Computed values

1. Hf2PbBaO6 (space group P4/mmm, #123), biaxial ε∥ = -4.5%, (001) plane: MACE-MPA-0 (machine-learned potential) minimum optical phonon frequency ω_min at the Γ point (imaginary modes negative) -129.3 cm⁻¹